Calculated properties

According to DFT (r2SCAN), O-site C complexed with Ga-site Ge in monoclinic Ga2O3 has a transition level above valence band (+1/0) of 1.98 eV and a transition level above valence band (0/-1) of 2.68 eV.